orthorhombic MoO3, self-trapped hole (STH) / r2SCAN+rVV10 / polaron binding energy: 0.14 eV / level energy relative to the VBM (E − E_VBM): 1.14 eV / lattice distortion energy: 1.00 eV